Simulation summary

- Mo2N (space group I41/amd), rhenium incorporated on the molybdenum sublattice: DFT-r2SCAN Bader charge of Re 0.35 e, magnetic moment of Re 0 μB, relaxation volume 0.1 Å³, shortest Re-N distance 2.06 Å, shortest Re-Mo distance 2.65 Å
- Ni2Si (space group Pnma), rhenium incorporated on the silicon sublattice: DFT-r2SCAN Bader charge of Re 0.24 e, magnetic moment of Re 0 μB, relaxation volume 5.6 Å³, shortest Re-Ni distance 2.40 Å, shortest Re-Si distance 2.86 Å